DFT results

Pt3RuLa6 (P21/c) was studied in DFT-r2SCAN, where its computed Eg (with SOC) equals 0.00 eV.
Mo3Dy2Si4 (P21/c) was studied in DFT-r2SCAN (remark: metallic, and in good metals electrons carry most of the heat), where its K/μ equals 1.57, its longitudinal acoustic velocity equals 6.20 km/s, its transverse speed of sound equals 3.64 km/s, its average sound velocity equals 4.03 km/s, its characteristic Debye temperature Θ equals 470 K and its minimum lattice thermal conductivity equals 1.1 W/(m K).
Within DFT-r2SCAN, YZrPt (Pnma) is found to have a density of states at the Fermi energy including spin-orbit interaction of 0.74 per eV per atom and a binding energy per atom relative to free atoms (SOC included) of 5.92 eV per atom.
Y4ZnTe (Pnma) was studied in DFT-r2SCAN, where its mean Bader atomic volume of yttrium equals 22.5 Å3, its mean Bader atomic volume of zinc equals 34.2 Å3 and its mean Bader atomic volume of tellurium equals 40.1 Å3.
Within r2SCAN+rVV10 shifted to the HSE06 gap, Sr3P2 (P-3m1) is found to have a computed absorption onset relative to the band gap of 0.50 eV, a direct absorption edge (α = 10 μm⁻¹) of 2.21 eV, a direct optical absorption coefficient α at λ = 589 nm of 3.2 per μm and a photovoltaic efficiency limit of a 0.5 μm film from direct optical transitions of 17.0 %.
Within r2SCAN+rVV10, ordered BaAg2Sb1.5As0.5 (P-4m2) is found to have a R at λ = 450 nm of 43 %, a R at λ = 550 nm of 36 %, a R at λ = 633 nm of 30 % and a R at λ = 650 nm of 28 %.
PaOSI (R3m) was studied in r2SCAN+rVV10, where its n-type DOS effective mass equals 22 m0, its Nc at 300 K equals 2.7e+21 per cm³, its energy separation between the two lowest conduction bands equals 0.05 eV, its hole eff. mass equals 0.75 m0, its hole density-of-states effective mass equals 1.7 m0 and its 300 K effective density of valence-band states NV equals 5.5e+19 per cm³.
RuLa3Sr (Pm-3m) was studied in DFT-r2SCAN, where its occupation n_5d per La atom equals 2.2, its DOS-weighted average of E − EF over occupied La 5d states equals -1.54 eV, its occupation n_4f per La atom equals 0.2, its DOS-weighted average of E − EF over occupied La 4f states equals -1.59 eV, its occupation n_4d per Ru atom equals 7.4 and its DOS-weighted average of E − EF over occupied Ru 4d states equals -2.38 eV.
Within r2SCAN+rVV10, AlAgBrCl3 (P1) is found to have an Al–Cl nearest-neighbor distance of 2.15 Å, an Al–Br nearest-neighbor distance of 2.31 Å and an Ag–Cl nearest-neighbor distance of 2.57 Å.
Nb2CaSr3O9 (P21/c) was studied in DFT-r2SCAN, where its Nb–O nearest-neighbor distance equals 1.91 Å, its Ca–O nearest-neighbor distance equals 2.26 Å and its Sr–O nearest-neighbor distance equals 2.46 Å.
Hf2ON2 (P2/c) was studied in r2SCAN + spin-orbit coupling, where its spin splitting of the valence band equals 0.00 meV, its spin-splitting parameter α of the valence band equals 0.00 eV Å, its conduction band spin-splitting energy equals 0.00 meV and its linear spin-splitting coefficient of the conduction band equals 0.00 eV Å.
CaMn2Sb2 (P-3m1) was studied in r2SCAN+rVV10, where its conduction-band effective mass parallel to the ab plane equals 0.77 m0 and its conduction-band effective mass along c equals 1.3 m0.